Computed values

- Rb4P2S6·6H2O [P21/c]: r²SCAN shifted to the HSE06 gap zero-frequency electronic refractive index 1.80, ion-clamped dielectric constant 3.25, refractive index n (λ = 589 nm) 1.85, Δn (long-wavelength limit) 0.058, birefringence value (Δn) at λ = 589 nm 0.063, Abbe coefficient 26
- Y2Zn3Ge [Fmmm]: r²SCAN Fermi-level density of states 0.59 per eV per atom